Simulation summary

Boltzmann equation in PET-MAD, on a structure that the potential relaxed and DFT didn't predicts that B20 RuGe (P213, #198) (temperature: 300, grain: 50) has a mean lattice thermal conductivity in grains of 50 nm at 300 K by the Boltzmann equation in a learned potential of 3.98 W/(m K).